MgCdZnO3 in Cm, +1.5% biaxial strain in the (001) plane, other dimensions held; DFT (PBEsol); calculated minimum vertical band gap: 0.714 eV